Computed values

Task: estimate the r2SCAN+rVV10//rev-vdW-DF2 result for the dissociation of adsorbed CH3OH into adsorbed CH3O and H on CH2CHCH2-precovered Rh(211) (2.8 CH2CHCH2 per nm²) (surface cell area 1.07 nm²) (remark: the same calculation in rev-vdW-DF2 missed its lab check on clean surfaces' barriers; the slab's lower magnetic state isn't used).
Answer: forward barrier E_a,fwd, referenced to the adsorbed reactant 0.74 eV, reverse E_a relative to isolated adsorbed products 1.07 eV and difference in gas-referenced transition-state energy between the covered and clean surfaces (covered − clean) 0.39 eV

Q: What does RPBE//rev-vdW-DF2 give for cyclo[CH(CH2CH3)CH2CH2CH2CH2]* -> cyclo[C(CH2CH3)CH2CH2CH2CH2]* + H* on Al-terminated NiAl(100) (remark: further bonds break past the saddle; the reactant is unbound in this method, so this means little)?
A: The forward barrier E_a,fwd, referenced to the adsorbed reactant is 1.28 eV.

Q: What does optB88-vdW//rev-vdW-DF2 give for the reaction Ru(MeCp)2* → Ru(MeCp)* + (MeCp)* on Ru(0001) precovered with 7.5 NH per nm² (surface cell area 1.59 nm²) (remark: the same calculation in rev-vdW-DF2 missed its lab check on clean surfaces' barriers; the layer has a lower arrangement that the search missed; DFT didn't follow the whole path)?
A: The forward barrier E_a,fwd, referenced to the adsorbed reactant is 2.20 eV and the E_TS − E(gas-phase reactant) is 1.06 eV.

Task: estimate the rev-vdW-DF2 result for the reaction CH3C(C)(O)O* → CH3C(O)O* + C* on Ir(100) (remark: this method missed its lab check).
Answer: forward barrier E_a,fwd, referenced to the adsorbed reactant 0.39 eV

Q: What does rev-vdW-DF2 give for the elementary step CH3CH(CH3)OH* → CH3C(CH3)OH* + H* on Mo(110) precovered with 2.3 cyclopentadienyl groups per nm² (surface cell area 1.75 nm²) (remark: this method missed its lab check on clean surfaces' barriers)?
A: The forward barrier E_a,fwd, referenced to the adsorbed reactant is 0.94 eV.